Calculated properties

At the PBEsol level, ZnCd3Se3Te (P3m1) shows a CBM effective mass of 0.06 mₑ.
According to PBEsol, Ba2OsBiO6 (R-3) (remark: not the ground state; doubtful: the gap is so narrow that the bands may be inverted) has a CBM effective mass of 0.48 mₑ.
According to PBEsol, Sr2H2O2ClBr (P3m1) has a CBM effective mass of 0.37 mₑ.
According to r2SCAN, SnMg4S4Te (R3m) (remark: doubtful) has a CBM effective mass of 1.20 mₑ.
At the PBEsol level, NaHSe (P21/m) shows a CBM effective mass of 0.26 mₑ.
According to WC, MgGeN2 (R-3m) has a CBM effective mass of 0.40 mₑ.
At the HSE06+D3(BJ) level, AlInGa2O6 (Cm) shows a CBM effective mass of 0.29 mₑ.
According to PBEsol, CdMg3O4 (Pmm2) has a CBM effective mass of 0.29 mₑ.
According to PBEsol, GaAgMgSe2S (P1) has a CBM effective mass of 0.12 mₑ.
At the HSE06 level, In2BaO4 (P21/m) shows a CBM effective mass of 0.33 mₑ.
According to r2SCAN, GaScCs2Te4 (C2) has a CBM effective mass of 0.78 mₑ.
According to mBJ, GaSbO3 (R3m) has a CBM effective mass of 0.58 mₑ.
At the r2SCAN level, ZnMgGeSiP4 (I-4) shows a CBM effective mass of 0.49 mₑ.
According to r2SCAN, HgZn3S3Se (Amm2) has a CBM effective mass of 0.14 mₑ.
At the PBEsol level, Sr2P2O2S3 (C2/m) (remark: doubtful) shows a CBM effective mass of 0.36 mₑ.
At the rev-vdW-DF2 level, Cd3MgSSe3 (R3m) shows a CBM effective mass of 0.10 mₑ.
According to PBEsol, Zn5MgSe6 (Cm) has a CBM effective mass of 0.11 mₑ.
According to r2SCAN, AuLi2NaI4 (I-42m) has a CBM effective mass of 0.38 mₑ.
According to LDA, CaRbCsCl2Br2 (I4mm) has a CBM effective mass of 0.37 mₑ.
At the PBEsol level, MgPbSrO2ICl (Cm) shows a CBM effective mass of 0.67 mₑ.
According to HLE16, Ca6Se3TeS2 (C2/m) (remark: doubtful) has a CBM effective mass of 0.59 mₑ.
According to HLE17, Mg4Ca2SSe5 (P-1) (remark: doubtful) has a CBM effective mass of 0.23 mₑ.
According to HSE06, SnHg2GeP4 (I-4) has a CBM effective mass of 0.04 mₑ.
At the PBEsol level, Ta2Ca3O8 (R-3m) shows a CBM effective mass of 0.45 mₑ.